Simulation summary

compound  space group  system  method  result
Zr3Zn4Sn2  C2/m  119Sn Mössbauer spectrum  r2SCAN meta-GGA  Sn isomer shift relative to CaSnO3 or SnO2 1.60 mm/s; Sn quadrupole splitting -0.29 mm/s; electric field gradient V_zz at Sn 3.32 ×10²¹ V/m²; tin electric field gradient (EFG) asymmetry parameter 0.49
ScIrSn  P-62m  119Sn Mössbauer spectrum  r2SCAN meta-GGA  Sn isomer shift relative to CaSnO3 or SnO2 1.55 mm/s; Sn quadrupole splitting -1.02 mm/s; electric field gradient V_zz at Sn 12.2 ×10²¹ V/m²; tin electric field gradient (EFG) asymmetry parameter 0.26
Tl2MgSnO6  R3  119Sn Mössbauer spectrum  r2SCAN meta-GGA  Sn isomer shift relative to CaSnO3 or SnO2 0.18 mm/s; Sn quadrupole splitting -0.09 mm/s; electric field gradient V_zz at Sn 1.09 ×10²¹ V/m²; tin electric field gradient (EFG) asymmetry parameter 0.00
Cu2PdSnS4  I-42m  119Sn Mössbauer spectrum  r2SCAN meta-GGA  Sn isomer shift relative to CaSnO3 or SnO2 1.80 mm/s; Sn quadrupole splitting 0.31 mm/s; electric field gradient V_zz at Sn -3.79 ×10²¹ V/m²; tin electric field gradient (EFG) asymmetry parameter 0.00
TlZnSnCl5  C2/c  119Sn Mössbauer spectrum  r2SCAN+rVV10  Sn isomer shift relative to CaSnO3 or SnO2 4.37 mm/s; Sn quadrupole splitting 0.76 mm/s; electric field gradient V_zz at Sn -9.15 ×10²¹ V/m²; tin electric field gradient (EFG) asymmetry parameter 0.15
SrRh6Sn3Sb  P-6m2  119Sn Mössbauer spectrum  r2SCAN meta-GGA  Sn isomer shift relative to CaSnO3 or SnO2 1.69 mm/s; Sn quadrupole splitting -1.10 mm/s; electric field gradient V_zz at Sn 12.6 ×10²¹ V/m²; tin electric field gradient (EFG) asymmetry parameter 0.59
TlScSnCl6  P312  119Sn Mössbauer spectrum  r2SCAN+rVV10  Sn isomer shift relative to CaSnO3 or SnO2 4.34 mm/s; Sn quadrupole splitting -0.19 mm/s; electric field gradient V_zz at Sn 2.30 ×10²¹ V/m²; tin electric field gradient (EFG) asymmetry parameter 0.00
Ag3SnCl7  Cm  119Sn Mössbauer spectrum  r2SCAN+rVV10  Sn isomer shift relative to CaSnO3 or SnO2 0.84 mm/s; Sn quadrupole splitting -0.14 mm/s; electric field gradient V_zz at Sn 1.65 ×10²¹ V/m²; tin electric field gradient (EFG) asymmetry parameter 0.31
Pd5Ag2Sn  I4/mmm  119Sn Mössbauer spectrum  r2SCAN meta-GGA  Sn isomer shift relative to CaSnO3 or SnO2 1.58 mm/s; Sn quadrupole splitting 0.35 mm/s; electric field gradient V_zz at Sn -4.20 ×10²¹ V/m²; tin electric field gradient (EFG) asymmetry parameter 0.00
Sc6Sn2ON  Fm-3m  119Sn Mössbauer spectrum  r2SCAN meta-GGA  Sn isomer shift relative to CaSnO3 or SnO2 1.55 mm/s; Sn quadrupole splitting 0.00 mm/s
V6AuSn  Amm2  119Sn Mössbauer spectrum  r2SCAN meta-GGA  Sn isomer shift relative to CaSnO3 or SnO2 1.51 mm/s; Sn quadrupole splitting -0.16 mm/s; electric field gradient V_zz at Sn 1.83 ×10²¹ V/m²; tin electric field gradient (EFG) asymmetry parameter 0.63
Sc12Co5Sn  Immm  119Sn Mössbauer spectrum  r2SCAN meta-GGA  Sn isomer shift relative to CaSnO3 or SnO2 1.64 mm/s; Sn quadrupole splitting -0.41 mm/s; electric field gradient V_zz at Sn 4.41 ×10²¹ V/m²; tin electric field gradient (EFG) asymmetry parameter 0.93